Q: What does HSE06 give for the Ti-Fe-Ir-Pt compound Ti8Fe6IrPt (I4/mmm)?
A: The density of states within about 0.4 eV of the Fermi level is 0.382 states/eV per atom.